Calculated properties

At the PBEsol level, SrAlO3 (Pm-3m) (+1.5% shear strain between [110] and [001]) shows a lowest optical phonon frequency at Γ (imaginary shown as negative) of 188.8 1/cm.

At the HSE06 level, triclinic MgBi₄O₈ (No. 2) ((001)-plane biaxial strain: +2%, cell clamped out of plane) shows a lowest optical phonon frequency at Γ (imaginary shown as negative) of -29.26 1/cm.